DFT results

rhodium trifluoride (space group #167), hole carriers by HSE06 + SOC -> Seebeck coefficient at 900 K (doping 1e+18 per cm³) 882 μV/K, Seebeck coefficient at 900 K (doping 1e+19 per cm³) 684 μV/K, Seebeck coefficient at 900 K (doping 1e+20 per cm³) 486 μV/K, Seebeck coefficient at 900 K (doping 1e+21 per cm³) 288 μV/K
ZnCu<sub>2</sub>SiTe<sub>2</sub>S<sub>2</sub> (space group #5), hole carriers by HSE06 + SOC -> Seebeck coefficient at 900 K (doping 1e+18 per cm³) 713 μV/K, Seebeck coefficient at 900 K (doping 1e+19 per cm³) 516 μV/K, Seebeck coefficient at 900 K (doping 1e+20 per cm³) 326 μV/K, Seebeck coefficient at 900 K (doping 1e+21 per cm³) 160 μV/K
HgAg<sub>2</sub>GeTe<sub>2</sub>Se<sub>2</sub> (space group #5), hole carriers by HSE06 + SOC -> Seebeck coefficient at 900 K (doping 1e+18 per cm³) -64 μV/K, Seebeck coefficient at 900 K (doping 1e+19 per cm³) 388 μV/K, Seebeck coefficient at 900 K (doping 1e+20 per cm³) 260 μV/K, Seebeck coefficient at 900 K (doping 1e+21 per cm³) 123 μV/K
Pt<sub>4</sub>Zr<sub>3</sub>Sb<sub>4</sub> (space group #121), hole carriers by HSE06 + SOC -> Seebeck coefficient at 900 K (doping 1e+18 per cm³) 704 μV/K, Seebeck coefficient at 900 K (doping 1e+19 per cm³) 509 μV/K, Seebeck coefficient at 900 K (doping 1e+20 per cm³) 314 μV/K, Seebeck coefficient at 900 K (doping 1e+21 per cm³) 135 μV/K